Calculated properties

We ran r²SCAN on As_Ge (site 1 of 2) in tetragonal strontium magnesium rhodium germanide (SrMgRh2Ge2) (No. 99) (1-in-8 replacement) and found that its lattice parameter a is 4.090 Å, its c-axis length is 7.363 Å, its average bond length at the dopant site (4 nearest neighbors) is 2.504 Å and its ΔV/V (per-atom volumes) is -0.251 %.
Measurements on Ca2SiO4 (monoclinic, P21/c) find a formation enthalpy of -2308 kJ/mol. We ran MACE-MPA-0 (machine-learned potential) on K2NiF4-type Ca2SiO4 and found that its formation energy from the elements is -3.03 eV atom⁻¹.
We ran r²SCAN on a neutral Al interstitial in InGa5Al2N8 (P-42m) (32-atom cell, from the pure elements) and found that its ΔE_f is 6.33 eV.
When the orthorhombic intermetallic ZrNb2Mo2(001) surface (No. 63) (7.0 Å thick) is calculated with LDA, the electronic density of states near the Fermi level (within about 0.2 eV) is 1.227 states/eV per atom.
When a (010)-oriented surface of orthorhombic tantalum tungsten silicide (TaWSi) (No. 46) (12.0 Å thick) is calculated with vdW-DF-cx (remark: doubtful: it includes the strain energy of another functional's geometry), the specific surface energy is 3.47 J/m2.
We ran GGA-PBEsol on the tetragonal intermetallic MoPtPdNi(110) surface (No. 99) (5.7 Å thick) and found that its computed bandgap energy is 0.00 eV.
We ran r²SCAN on a thin (10-11)-oriented layer of intermetallic BaGa3 (approximately 7 Å thick) and found that its vacuum work function is 3.43 eV.
We ran HSE on the tetragonal intermetallic Pd4NiAl5(110) surface (No. 123) (4.2 Å thick) and found that its computed bandgap energy is 0.00 eV.
We ran r²SCAN on neutral W_Ta in monoclinic intermetallic TaW4Mo (No. 11) (24-atom supercell) and found that its mean outward displacement of first-shell atoms from the defect site is -0.017 Å and its largest displacement magnitude among host-lattice atoms is 0.023 Å.
When Ge_Nb in orthorhombic potassium niobium oxide (KNbO3) (No. 38) (1-in-8 replacement) is calculated with MS0, the computed widest band gap in the vicinity of the Fermi level is 2.251 eV and the computed HOMO-LUMO gap is 0.000 eV.
When the (010) surface of BaAgCrTe3 (P21/m) (8.5 Å film) is calculated with HSE, the magnetic moment per atom is 0.50 μ_B/atom.
When tetragonal intermetallic ZrBi (No. 129) is calculated with HSE, the electronic density of states near the Fermi level (within about 0.4 eV) is 0.442 states/eV per atom.
When the monoclinic intermetallic AuAgSn2(001) surface (No. 11) (21.1 Å thick) is calculated with vdW-DF (remark: doubtful: it includes the strain energy of another functional's geometry), the specific surface energy is 0.48 J/m2.
When Be_Mn (next to 8 Mn) in cubic manganese silicide (Mn3Si) (No. 225) (1-in-24 replacement) is calculated with GGA-PBEsol (remark: doubtful: the cells may be in different spin or electronic states, so their differences needn't come from the stated change), the electronic density of states near the Fermi level (within about 0.4 eV) is 1.009 states/eV per atom, the spin polarization P close to the Fermi level is 20.90 %, the M_tot per cell is 20.09 Bohr magnetons and the largest single-site spin moment (m_max) is 2.030 Bohr magnetons.
When neutral Va_La in orthorhombic intermetallic CaLaNi4In2 (No. 25) (32-atom simulation cell, with respect to the elemental phases) is calculated with r2SCAN+rVV10, the ΔE_f is 3.26 eV.
When the tetragonal intermetallic Zr4CoGa(101) surface (No. 124) (6.2 Å thick) is calculated with r2SCAN+SOC (remark: doubtful: it includes the strain energy of another functional's geometry), the specific surface energy is 1.76 J/m2.